Computed values

[r2SCAN meta-GGA] MoTiN₂ (101̄0) surface (space group No. 164), d_slab = 4.9 Å: calculated band gap = 0.00 eV
[r2SCAN meta-GGA] CuRh₃Mg₄ (1 0 0) surface (space group No. 139), d_slab = 6.6 Å: calculated band gap = 0.00 eV
[HSE12s] Cd₆SSe₅ (space group No. 157): calculated band gap = 1.72 eV
[GGA-PBEsol] Ni₄Pd₄Pt (1 0 0) surface (space group No. 139), d_slab = 8.0 Å: calculated band gap = 0.00 eV
[HSE06 hybrid DFT] InGaBSb3 (space group Imm2), (100) surface, 4.1 Å film: calculated band gap = 0.87 eV
[GGA-PBEsol] AgNa₄I₅ (112̄0) surface (space group No. 166), d_slab = 6.7 Å: calculated band gap = 2.12 eV
[HSE06 hybrid DFT] TiLaNaO₄ (1 0 0) surface (space group No. 129), d_slab = 3.7 Å: calculated band gap = 5.15 eV
[HSE06 hybrid DFT] ZnCu₂Au (1 1 0) surface (space group No. 25), d_slab = 6.5 Å: calculated band gap = 0.00 eV
[TM] MoNbN (1 0 0) surface (space group No. 129), d_slab = 6.1 Å: calculated band gap = 0.00 eV
[r2SCAN meta-GGA] Nb₂Ti₂CN₃ (1 1 0) surface (space group No. 99), d_slab = 10.8 Å: calculated band gap = 0.00 eV
[r2SCAN meta-GGA] Hf2ZrIrN (space group Cmcm), (110) surface, 12.4 Å film: calculated band gap = 0.00 eV
[r2SCAN meta-GGA] AlCoF₆ (space group No. 148): calculated band gap = 0.00 eV
[HSE06 hybrid DFT] Zr3TeSe5 (space group Cm): calculated band gap = 0.49 eV
[HSE06 hybrid DFT] Al₂Pd₄La (space group No. 139): calculated band gap = 0.00 eV
[HSE03] Na₄RbI₅ (0 1 0) surface (space group No. 12), d_slab = 4.6 Å: calculated band gap = 4.27 eV
[HSE06 hybrid DFT] SnAg₂Ba₂, (010) surface slab, film thickness ~13 Å, plane indexed on the ordered lattice, Cu replacing the outermost Ag atoms: calculated band gap = 0.00 eV
[HSE06 hybrid DFT] Zn₃Mg₂S₄Se (1 0 0) surface (space group No. 119), d_slab = 7.8 Å: calculated band gap = 3.44 eV
[GGA-PBEsol] AlPdGd, (101̄0) surface slab, ~12 Å thick: calculated band gap = 0.00 eV
[HSE06 hybrid DFT] MoNbTi₂C₄ (space group No. 166): calculated band gap = 0.00 eV
[HISS] AgNiPt₄ (1 0 1) surface (space group No. 123), d_slab = 8.0 Å: calculated band gap = 0.00 eV
[GGA-PBEsol] NiTi₃S₆ (space group No. 148): calculated band gap = 0.00 eV; vs lab value: Ni0.3333TiS2 (alloy): band gap = 0 eV (a metal, no gap)
[HSE06 hybrid DFT] ScRhCuSi2 (space group I-4m2), (100) surface, 5.7 Å film: calculated band gap = 0.00 eV
[HISS] BiSn₂AgNi₃ (0 1 0) surface (space group No. 8), d_slab = 4.2 Å: calculated band gap = 0.00 eV
[HISS] Al₂GaCuRh₂Hf₃ (0 1 0) surface (space group No. 38), d_slab = 12.4 Å: calculated band gap = 0.00 eV
[GGA-PBEsol] Pt₂IrNb₃ (1 0 1) surface (space group No. 123), d_slab = 8.2 Å: calculated band gap = 0.00 eV
[PBEsol+D3(BJ)] B2PAs (space group I-42d), (110) surface, 9.8 Å film: calculated band gap = 0.44 eV
[BLYP] Ru₂MoNb₃, (010) surface slab, film thickness ~13 Å, {110}-oriented with respect to the parent cubic axes, Ir in place of the outermost Ru: calculated band gap = 0.00 eV
[HSE06 hybrid DFT] SrH₄N₂ (space group No. 141): calculated band gap = 3.76 eV
[r2SCAN meta-GGA] Ca₆Ba (112̄0) surface (space group No. 148), d_slab = 8.2 Å: calculated band gap = 0.00 eV
[rVV10] CdAt₂ (space group No. 166), 2D form, number of layers: 4: calculated band gap = 1.18 eV
[HSE06 hybrid DFT] CoTi₃ (space group No. 44): calculated band gap = 0.00 eV; vs lab value: CoTi3 (phase not stated): band gap = 0 eV (a metal, no gap)
[HSE06 hybrid DFT] BaAg2Al (space group P63/mmc), (10-10) surface, 4.0 Å film: calculated band gap = 0.00 eV